Crystal  Space group  Method  Calculated band gap [eV]
rhombohedral ordered GeS0.4Se0.4Te0.2  R3m, #160  HSE06  0.58